{"formula": "InCrFBrCl", "sg": "Pmmm, no. 47", "case": "superlattice, 1/1 stacking", "xc": "DFT (r2SCAN)", "mean separation ⟨d⟩ between chlorine and its 2 closest neighbors [Å]": 2.592}